DFT results

GGA-PBEsol run on BaSrSeTe [R3m], (11-20) surface, 11.6 Å film finished: surface energy = 0.64 J/m2
HSE06 run on ScTaCo2Bi2 [Pmn21], (100) surface, 4.3 Å film (remark: doubtful: it includes the strain energy of another functional's geometry) finished: surface energy = 1.46 J/m2
AM05 run on (100) BaPt₂Zn₂ surface [I4/mmm], 8.6 Å thin film (remark: doubtful: it includes the strain energy of another functional's geometry) finished: surface energy = 1.21 J/m2
HISS run on (11-20) Sr₂NiCu surface [R3m], 4.2 Å thin film (remark: doubtful: it includes the strain energy of another functional's geometry) finished: surface energy = 0.61 J/m2